DFT results

amorphous In-Zn mixed oxide with a molar In-to-Zn ratio of 1:2, Zn atom (bonded to 4 O; 3.94 Å from the defect) at interstitial H (charge -1; as a hydroxyl; nearest metals Zn at 2.7 Å, In at 2.7 Å, Zn at 2.8 Å, Zn at 3.1 Å and Zn at 3.1 Å) by LAK on r2SCAN geometries (remark: such values missed their lab check; a learned potential made the glass; it may ionize in a larger cell; metals trap two of the electrons, and in HSE06 such forms are almost never as stable as charge +1; includes a lasting rearrangement of the glass) → ⁶⁷Zn NQCC (C_Q) -13.4 MHz
bare WC(0001), ending in W, ordered monolayer of the amine C8H19N (R-NH2 → RNH2*, R = octyl), 5.47 molecules/nm², 2 per cell by rev-vdW-DF2 (remark: this kind of calculation missed its lab check; such changes were mostly too negative) → work function shift relative to the uncoated surface -3.06 eV
uncovered (110) face of molybdenum, band of the umbrella of CH3 bonded to three Mo (mixed with the antisymmetric deformation of CH3 bonded to three Mo; one mode per cell) at the reacting site before the step Me* + H* → CH4 (earlier: CH4 dissociates at a bond to H), 1.1 nm² surface cell by r2SCAN+rVV10 (remark: such values missed their lab check in r2SCAN+rVV10) → ω_harm 1253 cm-1, harmonic wavenumber ν̃ of the deuterated analogue (D instead of H) 929 cm-1
pristine β-Si3N4(0001), surface N atom (bonded to 2 Si, and to C of the adsorbate; 0.3 Å below the adsorbate-free surface's top heavy atom) beside intact adsorbed C2H4, adsorbate coverage of 0.67 per nm² by r2SCAN+rVV10 (remark: the surface is metastable, as it has a lower form) → length of the shortest nitrogen–silicon bond 1.65 Å, N-Si bond length (max) 1.78 Å, nitrogen–carbon bond distance to the adsorbate 1.50 Å
P vacancy decorated with H near the Al2O3 on In-terminated InP(001) interface, 2.0 Å into InP from interface 1 (cation-terminated top (001) face of InP, in contact with Al2O3) by HISS (remark: one site in one model; shallow levels aren't counted; the passivant doesn't stay bonded at the defect; includes a wider rearrangement of the stack; its depth differs with its charge) → stable charge state at the VBM of InP 2 e, stable charge q at the InP conduction-band edge Fermi level position 0.00 e
amorphous mixed oxide of indium, gallium and zinc in the atomic proportions 10:1:1, In atom (bonded to 6 O at 2.03 to 2.27 Å), pristine, quenched model 7 by r²SCAN (remark: such values missed their lab check, which had only other elements; a learned potential made the glass) → nuclear quadrupole interaction constant C_Q(¹¹⁵In) -101 MHz, quadrupolar asymmetry parameter ηQ 0.82
Cl at an interstitial site in a-Ga2O3, at a site where it rests at charge -1 as a chloride ion, with Cl bonded to Ga at 2.63 Å, Fermi level at the conduction band minimum, against ½Cl2 by HSE06 (relaxed in HSE06) (remark: a learned potential made the glass; not checked against measurements; one site in one model) → energy of formation for charge state -1 -0.72 eV
reaction Sc(cyclo[CCHCHCHCH])(Me-amd)(Cp)* → Sc(Me-amd)(Cp)* + cyclo[CCHCHCHCH]* on Al/Sc-terminated Al3Sc(111), Me-amd: N,N'-dimethylacetamidinate by harmonic transition-state theory on optB88-vdW//rev-vdW-DF2 (remark: the same calculation in rev-vdW-DF2 missed its lab check on barriers; an adsorbate's ring lies on the surface, and has nearly left its metal) → 200 °C forward rate constant, log10(k/s⁻¹) 6.7, 300 °C forward rate constant, log10(k/s⁻¹) 7.6, 400 °C forward rate constant, log10(k/s⁻¹) 8.3
reaction Ir(CH2CHCHCH2)(Cp)* + O* → Ir(CH2CHCHCH2)* + cyclo[CH(O)CHCHCHCH]* on Ir(211) by harmonic transition-state theory on optB88-vdW//rev-vdW-DF2 (remark: the same calculation in rev-vdW-DF2 missed its lab check on barriers; the path may rise further; a lower minimum lies just before the saddle; only an estimate, as no saddle converged) → log10 of the forward rate constant in site⁻¹ s⁻¹ at 200 °C and unit coverages -10.4, log10 of the forward rate constant in site⁻¹ s⁻¹ at 300 °C and unit coverages -6.3, log10 of the forward rate constant in site⁻¹ s⁻¹ at 400 °C and unit coverages -3.4
Co(CO)3(NO)* → Co(CO)3* + NO* on H-precovered, Si-terminated CoSi2(111) (8.1 H/nm²), supercell area of 1.12 nm² by harmonic transition-state theory on r2SCAN+rVV10//rev-vdW-DF2 (remark: the same calculation in rev-vdW-DF2 missed its lab check on clean surfaces' barriers; counts from the reactant's rearranged layer; the top may be too high, as its layer is in a higher form than the reactant's; any barrier to entering the layer is left out; DFT didn't follow the whole path; may be too fast, as any rise to the separated fragments isn't counted) → base-10 logarithm of the reaction probability per incident gas molecule at 300 °C, if not blocked by the layer -2.7
α-cristobalite SiO2(101) with 4.9 single silanols per nm², band of the O-H stretch of OH bonded to Si (one mode per cell) at the reacting site before the step Hf-O-H* + ZrCl4 → Hf-O-ZrCl3* + HCl (earlier: HfCl4 binds at O-H and loses Cl as HCl, then H2O replaces the grafted group's Cl with OH, releasing HCl (three times)), 1.6 nm² cell by rev-vdW-DF2 → ⟨d⟩ of the stretching bonds 0.974 Å
pristine m-ZrO2(-111), ordered monolayer of the thiol C6HF5S (R-SH → RS* + H*, R = pentafluorophenyl, H* on a surface anion) by BEEF-vdW on rev-vdW-DF2 geometries (remark: not checked against measurements; a small difference, which magnifies errors) → differential reaction energy per molecule from 2.25 to 3.38 molecules/nm² (negative = favorable) -0.2 eV
Si(100)-(2×1) surface with all dimers doubly occupied by F (one per dimer atom), one impact of a neutral 75 eV Ar atom, along the normal, straight-in line passing 1.31 Å from Si (z = −2.5 Å) and 0.63 Å from Si (z = −3.9 Å), z from the top, slab at 0 K, depth convention positive below the host's highest atom by r2SCAN molecular dynamics (remark: one trajectory, not a mean) → distance between the projectile and the closest atom at time 550.6 fs 2.83 Å
a shorted capacitor of polar (Pca21) Hf0.5Zr0.5O2 (111) between Ru(0001) electrodes, 6 cation planes thick, ordered alloy, hcp Ru strained to fit the film, abrupt single-domain model, polarization counted from cubic fluorite, with Ge in place of all the outermost cations at its top interface by PBEsol with a finer k-mesh on r2SCAN+rVV10 geometries (remark: not checked against measurements) → up-polarity energy with respect to down polarity -0.39 J m-2
amorphous InGaZnO4 with 6.9 OH/nm², band of the Ga-O stretch of OH bonded to Ga (one mode per cell) at the reacting site before the step O-SiH2(NEt2)* + H2O → O-SiH2(OH)* + HNEt2 (earlier: SiH2(NEt2)2 binds at O-H and loses NEt2 as HNEt2), 1.2 nm² surface cell by GGA-PBEsol (remark: not checked against measurements; one small patch, and a learned potential made the glass; rough, from few k-points) → absolute IR intensity A per cell (E ∥ surface, both directions summed) 180 km/mol
(La,V)-codoped HfO2 in the non-polar Pbcn phase, with La on 6.25% and V on 6.25% of cation sites, zero pressure, one Hf28La2V2O64 SQS by r²SCAN (remark: not checked against measurements) → minimum pseudocubic lattice parameter 4.942 Å, pseudocubic lattice parameter bpc, with apc ≤ bpc ≤ cpc 5.215 Å, longest pseudocubic lattice constant 5.738 Å
interfacial N dangling bond backed by two Si and one Ga, with F added, in Si3N4 on the polar faces of Al0.25Ga0.75N, d = 1.3 Å into a-Si3N4 from the metal-polar (0001) Al0.25Ga0.75N interface (#1) by r²SCAN (remark: one site in one model; shallow levels aren't counted; a lower structure may be missing; the passivant doesn't stay bonded at the defect; the defect moves or rebonds away from this site) → stable charge state at the VBM of Al0.25Ga0.75N -1 e, stable charge q at the Al0.25Ga0.75N conduction-band edge Fermi level position -2 e
amorphous mixed oxide of indium, gallium and zinc in the atomic proportions 1:3:2, O atom (bonded to 1 In, 1 Ga and 1 Zn; 3.26 Å from the defect) at interstitial H (charge +1; as a hydroxyl; nearest metals Zn at 2.3 Å, In at 2.6 Å, Ga at 2.8 Å, Zn at 2.9 Å and Ga at 2.9 Å) by r²SCAN (remark: not checked against measurements; a learned potential made the glass; includes a lasting rearrangement of the glass; without the cell's charged background, about 0.2 eV higher per unit of positive charge; with the core hole its sign may differ) → initial-state ΔBE(O 1s) vs. the O mean in the defect-free film -0.33 eV, initial-state O 1s core-level shift (CLS) from the same atom's binding energy in the pristine structure -0.27 eV
Ge-Ge bond cleavage by F⁻ in the germanium cluster model Ge(GeH3)(OH)2-GeH3 in water, 1 additional explicit water molecule(s), etchant 1 mol/L, associative pathway by ωB97M-V/SMD//B3LYP-D4 (remark: this method missed its lab check; with so few waters the barrier may be far off; ωB97M-V's barriers for Ge and SiGe are far above those from measured etch rates) → electronic part (gas phase) of the Gibbs activation barrier at 25 °C 66.7 kJ mol⁻¹, continuum solvation contribution to the Gibbs energy of activation at 25 °C 41.8 kJ mol⁻¹, zero-point correction to the Gibbs free energy barrier at 25 °C -22.0 kJ mol⁻¹, thermal enthalpy part of the Gibbs energy barrier at 25 °C 2.7 kJ mol⁻¹, entropy correction (-TΔS) to the Gibbs activation energy at 25 °C -8.0 kJ mol⁻¹
monoclinic HfO2, complex formed by a scandium dopant on a hafnium site and an oxygen vacancy defect (Sc_Hf–Vac_O), O site, CN = 3 (Hf), d_avg = 2.08 Å, M = 1 μB (q = 0), 0 μB (q = -1), metastable at q = -1 by r2SCAN + one-dimensional multiphonon theory with HSE06 coupling (remark: other routes probably dominate; such values missed their lab check badly, and real capture can be far faster) → electron capture cross section by direct multiphonon emission at 300 K for the defect in charge state 0 3.8e-17 cm²
ZnTe (F-43m), brittle cleavage parallel to the (111) crystallographic plane, split across an interplanar gap of 2.65 Å, exposing zinc on one face and tellurium on the opposite face by PBEsol on rescaled r2SCAN geometries (remark: not checked against measurements) → ideal cleavage strength (rigid separation, estimated at the opening where the r2SCAN stress peaks) 10.2 GPa
dissociation of adsorbed SiH2I2 into adsorbed SiH2I and adsorbed I on the Si-terminated (011) surface of MnP-type RhSi (b < a < c setting) precovered with 10.1 F per nm², supercell area of 1.58 nm² by harmonic transition-state theory on rev-vdW-DF2 (remark: this method missed its lab check on clean surfaces' barriers; the layer has a lower arrangement that the search missed; the barrier may be too high, as the path starts above the reactants' lowest state; the surface itself rearranges; counts from the reactant's rearranged layer; the top may be too high, as its layer is in a higher form than the reactant's; may include a further rebuilding of the surface) → base-10 logarithm of the reaction probability per incident gas molecule at 300 °C, if not blocked by the layer -21.5
AlN (F-43m), tensile loading in the [111] direction, uniaxial stress state by r²SCAN → true tensile stress at 1% strain 4.48 GPa, true tensile stress at 2.5% strain 11.0 GPa, true tensile stress at 5% strain 21.3 GPa, true tensile stress at 7.5% strain 30.2 GPa, true tensile stress at 10% strain 37.4 GPa, true tensile stress at 12.5% strain 42.1 GPa
h-BN, complex formed by a carbon dopant on a nitrogen site and a carbon dopant on a nitrogen site (C_N–C_N), at the measured lattice, charge -1, spin 1/2, about C2v symmetry, nucleus: N with 3 B at 1.43 to 1.46 Å, 2.54 Å from the atom with the most spin, mean of 2 alike by HSE → isotropic part of the nitrogen-14 hyperfine tensor 0.20 MHz, dipolar hyperfine coupling T of ¹⁴N (A∥ = A_iso + 2T) 0.84 MHz, ¹⁴N quadrupole coupling constant e²qQ/h -0.50 MHz, electric field gradient asymmetry parameter 0.12, spin-up minus spin-down electron count in the atom's Voronoi cell 0.016 electrons, PAW-sphere p spin population of the atom 0.011 electrons